Calculated properties

4H-SiC (P63mc), interstitial C next to interstitial O, in its lowest form at each charge
functional: HSE06
remark: not checked against measurements
defect relaxation volume in charge state +2 at EF = E_VBM: 17.8 Å3
relaxation volume for q = +2, EF at the CBM: 18.5 Å3
strain derivative of the defect formation energy, dE_f/dε, for biaxial tension in the (001) plane, q = +2, EF at the VBM: -321 meV/%
strain derivative of the defect formation energy for uniaxial stress along [100] (tensile strain positive), charge state +2, EF at the VBM, minimum over defect orientations: -167 meV/%
maximum strain derivative of the defect formation energy over orientations, uniaxial tension along [100], charge state +2, Fermi level at the VBM: -47 meV/%